DFT results

HSE06 gives N-decorated O vacancy near the interface of amorphous HfO2 on amorphous In3GaZn2O8 (0.5 Å into the amorphous In3GaZn2O8 from interface 1) (remark: one site in one model; includes a wider rearrangement of the stack; this method missed its lab check) a +4/+3 trap level above the valence band edge of amorphous In3GaZn2O8 of 1.25 eV.